Simulation summary

| crystal | system | theory | remark | result |
|---|---|---|---|---|
| gaseous VF | name: vanadium monofluoride | B2GP-PLYP-D3(BJ)//ωB97X-D3(BJ) | not checked against measurements | vertical ionization energy 7.35 eV; adiabatic ionization energy 7.30 eV; vertical electron affinity 0.87 eV; adiabatic electron affinity 0.90 eV; anion vertical detachment energy 0.93 eV |
| gaseous HfOCl2 | name: dichlorooxohafnium | ωB97M-V//ωB97X-D3(BJ) | not checked against measurements | vertical ionization energy 11.06 eV; adiabatic ionization energy 10.28 eV; vertical electron affinity 2.02 eV; adiabatic electron affinity 2.08 eV; anion vertical detachment energy 2.24 eV |
| gaseous In(hfac) | name: (hexafluoroacetylacetonato)indium | r2SCAN-D4//ωB97X-D3(BJ) | not checked against measurements | vertical ionization energy 9.35 eV; adiabatic ionization energy 8.99 eV; vertical electron affinity 1.05 eV; adiabatic electron affinity 1.71 eV; anion vertical detachment energy 2.12 eV |
| gaseous NiHF | name: fluorohydridonickel | B2GP-PLYP-D3(BJ)//ωB97X-D3(BJ) | not checked against measurements; not a one-electron transition, so may not be a spectrum's first strong band | vertical ionization energy 11.75 eV |
| gaseous SiH2(OtBu) | name: (tert-butoxo)dihydridosilicon | r2SCAN-D4//ωB97X-D3(BJ) | not checked against measurements | vertical ionization energy 7.77 eV; adiabatic ionization energy 6.78 eV; vertical electron affinity 0.35 eV; adiabatic electron affinity 1.08 eV; anion vertical detachment energy 1.75 eV |
| gaseous ZnCl(OMe) | name: chloro(methoxo)zinc | ωB97M-V//ωB97X-D3(BJ) | not checked against measurements | vertical ionization energy 10.12 eV; adiabatic ionization energy 9.72 eV; adiabatic electron affinity 0.78 eV; anion vertical detachment energy 2.10 eV |
| gaseous B2Cl4 | name: diboron tetrachloride | CCSD(T)//ωB97X-D3(BJ) | - | vertical ionization energy 10.82 eV; adiabatic ionization energy 10.02 eV; adiabatic electron affinity 1.80 eV |
| gaseous SbI3 | name: antimony triiodide | CCSD(T)//ωB97X-D3(BJ) | not checked against measurements | vertical ionization energy 8.91 eV; adiabatic ionization energy (the cation is rearranged) 8.94 eV; adiabatic electron affinity 2.18 eV |
| gaseous InF(NH2) | name: amidofluoroindium | ωB97M-V//ωB97X-D3(BJ) | not checked against measurements | vertical ionization energy 8.83 eV; adiabatic ionization energy 7.73 eV; vertical electron affinity 2.00 eV; adiabatic electron affinity 2.40 eV; anion vertical detachment energy 2.70 eV |
| gaseous SiH2(OiPr) | name: dihydrido(isopropoxo)silicon | PBE0-D3(BJ)//ωB97X-D3(BJ) | not checked against measurements | vertical ionization energy 7.89 eV; adiabatic ionization energy 6.88 eV; vertical electron affinity 0.45 eV; adiabatic electron affinity 1.20 eV; anion vertical detachment energy 1.89 eV |
| gaseous GaCl3(thf) | name: trichloro(tetrahydrofuran)gallium | PBE0-D3(BJ)//ωB97X-D3(BJ) | not checked against measurements | vertical ionization energy 10.39 eV; adiabatic ionization energy 9.80 eV; adiabatic electron affinity (the anion is in loosely held pieces) 1.12 eV; anion vertical detachment energy (the anion is in loosely held pieces) 3.46 eV |
| gaseous AlMe2(OSiH3) | name: dimethyl(siloxo)aluminium | PBE0-D3(BJ)//ωB97X-D3(BJ) | not checked against measurements | vertical ionization energy 9.56 eV; adiabatic ionization energy 9.02 eV; adiabatic electron affinity 0.21 eV; anion vertical detachment energy 1.08 eV |
| gaseous Sn(allyl)Me3 | name: (allyl)trimethyltin | r2SCAN-D4//ωB97X-D3(BJ) | not checked against measurements | vertical ionization energy 8.10 eV; adiabatic ionization energy 7.34 eV |
| gaseous SbH2(SiMe3) | name: dihydrido(trimethylsilyl)antimony | B2GP-PLYP-D3(BJ)//ωB97X-D3(BJ) | not checked against measurements | vertical ionization energy 8.46 eV; adiabatic ionization energy 7.80 eV |
| gaseous AlH2(hmds) | name: (bis(trimethylsilyl)amido)dihydridoaluminium | r2SCAN-D4//ωB97X-D3(BJ) | this method's mean absolute error is over its lab check's limit | vertical ionization energy 8.32 eV |
| gaseous SnBr4 | name: tin tetrabromide | PBE0-D3(BJ)//ωB97X-D3(BJ) | not checked against measurements | vertical ionization energy 10.46 eV; adiabatic ionization energy 10.09 eV; vertical electron affinity 1.70 eV; adiabatic electron affinity 2.65 eV; anion vertical detachment energy 3.47 eV |
| gaseous AlF3(NHMe2) | name: (dimethylamine)trifluoroaluminium | PBE0-D3(BJ)//ωB97X-D3(BJ) | not checked against measurements | vertical ionization energy 11.90 eV; adiabatic ionization energy (the cation is in loosely held pieces) 9.53 eV |
| gaseous BMe(OtBu) | name: (tert-butoxo)(methyl)boron | r2SCAN-D4//ωB97X-D3(BJ) | not checked against measurements | vertical ionization energy 7.05 eV; adiabatic ionization energy 5.39 eV; adiabatic electron affinity -0.08 eV; anion vertical detachment energy 0.21 eV |
| gaseous Mg(NH2) | name: amidomagnesium | CCSD(T)//ωB97X-D3(BJ) | not checked against measurements | vertical ionization energy 7.14 eV; adiabatic ionization energy 7.08 eV; vertical electron affinity 1.03 eV; adiabatic electron affinity 1.09 eV; anion vertical detachment energy 1.11 eV |
| gaseous GeH3Br | name: bromogermane | r2SCAN-D4//ωB97X-D3(BJ) | this method's mean absolute error is over its lab check's limit | vertical ionization energy 10.38 eV |
| gaseous RuClBr | name: bromochlororuthenium | B2GP-PLYP-D3(BJ)//ωB97X-D3(BJ) | not checked against measurements | vertical ionization energy 9.73 eV; adiabatic ionization energy 9.42 eV; vertical electron affinity 2.68 eV; adiabatic electron affinity 2.74 eV; anion vertical detachment energy 2.80 eV |
| gaseous 4-ClC6H4NH2 | name: 4-chloroaniline | ωB97M-V//ωB97X-D3(BJ) | - | vertical ionization energy 7.92 eV; adiabatic ionization energy 7.58 eV |
| gaseous AlCl(NH2) | name: amidochloroaluminium | B2GP-PLYP-D3(BJ)//ωB97X-D3(BJ) | not checked against measurements | vertical ionization energy 8.31 eV; adiabatic ionization energy 7.27 eV; vertical electron affinity 1.18 eV; adiabatic electron affinity 1.61 eV; anion vertical detachment energy 2.06 eV |
| gaseous HfCl3 | name: hafnium trichloride | r2SCAN-D4//ωB97X-D3(BJ) | not checked against measurements | vertical ionization energy 8.10 eV; adiabatic ionization energy 7.78 eV; vertical electron affinity 1.10 eV; adiabatic electron affinity 1.10 eV; anion vertical detachment energy 1.23 eV |
| gaseous IrHF2 | name: difluorohydridoiridium | CCSD(T)//ωB97X-D3(BJ) | not checked against measurements | vertical ionization energy 10.50 eV; adiabatic ionization energy 10.45 eV; vertical electron affinity 2.10 eV; adiabatic electron affinity 2.45 eV; anion vertical detachment energy 2.76 eV |
| gaseous SnMe3 | name: trimethyltin | r2SCAN-D4//ωB97X-D3(BJ) | not checked against measurements | vertical ionization energy 7.24 eV; adiabatic ionization energy 6.40 eV; vertical electron affinity 0.81 eV; adiabatic electron affinity 1.51 eV; anion vertical detachment energy 1.86 eV |
| gaseous SiF3(OtBu) | name: (tert-butoxy)trifluorosilane | B2GP-PLYP-D3(BJ)//ωB97X-D3(BJ) | not checked against measurements | vertical ionization energy 11.34 eV; adiabatic ionization energy 10.15 eV; adiabatic electron affinity (the anion is in loosely held pieces) 0.19 eV; anion vertical detachment energy (the anion is in loosely held pieces) 3.29 eV |
| gaseous AsHF | name: fluorohydridoarsenic | ωB97M-V//ωB97X-D3(BJ) | not checked against measurements | vertical ionization energy 9.26 eV; adiabatic ionization energy 9.18 eV; vertical electron affinity 1.08 eV; adiabatic electron affinity 1.21 eV; anion vertical detachment energy 1.28 eV |
| gaseous AlMe2(nBu) | name: butyldimethylaluminium | r2SCAN-D4//ωB97X-D3(BJ) | this method's mean absolute error is over its lab check's limit | vertical ionization energy 8.61 eV |
| gaseous SiMe(NCO) | name: (isocyanato)(methyl)silicon | B2GP-PLYP-D3(BJ)//ωB97X-D3(BJ) | not checked against measurements | vertical ionization energy 8.62 eV; adiabatic ionization energy 8.20 eV; vertical electron affinity 0.65 eV; adiabatic electron affinity 0.86 eV; anion vertical detachment energy 1.03 eV |
| gaseous TaBr5 | name: tantalum pentabromide | B2GP-PLYP-D3(BJ)//ωB97X-D3(BJ) | not checked against measurements | vertical ionization energy 10.02 eV; adiabatic ionization energy (the cation is rearranged) 9.22 eV; vertical electron affinity 2.39 eV; adiabatic electron affinity 2.62 eV; anion vertical detachment energy 2.74 eV |
| gaseous RhCp(cod) | name: (1,5-cyclooctadiene)(cyclopentadienyl)rhodium | r2SCAN-D4//ωB97X-D3(BJ) | not checked against measurements | vertical ionization energy 6.88 eV; adiabatic ionization energy 6.51 eV |